DFT-PBEsol run on rhombohedral tricobalt carbide [R-3c] finished: magnetic moment per atom = 0.54 μ_B/atom
HSEsol run on tetragonal TiFeGa [I4mm], on the lattice of VFeGa finished: elastic tensor component C13 = 217.6 GPa, elastic tensor component C33 = 313.4 GPa, elastic tensor component C44 = 98.52 GPa, Poisson's ratio (Hill) = 0.327, longitudinal sound velocity vl (polycrystalline) = 7.021 km s⁻¹, vt (polycrystal) = 3.556 km s⁻¹
r²SCAN+SOC run on trigonal BaMoV₂O₈ [P-3m1] finished: magnetic moment per atom = 0.17 μ_B/atom
DFT (LDA) run on rhombohedral CaAgTeBr [R-3m] finished: average electron effective mass = 0.23 mₑ
DFT-PBEsol run on C15 LuNi₂ finished: DOS near EF (about ±0.2 eV) = 0.627 states/eV per atom
DFT-r2SCAN run on ZnO [F-43m] finished: median optical transition energy = 7.955 eV
DFT-r2SCAN run on orthorhombic AuTaS₃ [Cmcm], at 16 GPa finished: V/N = 16.5 Å³ per atom
PET-OMat-S (machine-learned potential) run on hexagonal TaV₂C₂ [P6₃/mmc] finished: formation energy from the elements = -0.42 eV per atom
DFT (LDA) run on Mo2Ag2CoAl3 [P4mm] (remark: doubtful: it includes the strain energy of another functional's geometry) finished: formation energy from the elements = 0.11 eV per atom
DFT-PBEsol run on ErAuAg4 [F-43m] (remark: not the ground state) finished: calculated energy band gap = 0.00 eV
DFT-r2SCAN run on orthorhombic Cr₃Cu [Cmmm] finished: formation energy from the elements = 0.36 eV per atom
DFT-PBEsol run on cubic SiC₂N₄ [Pn-3m], +2% biaxial strain in the (001) plane (remark: doubtful) finished: average electron effective mass = 0.80 mₑ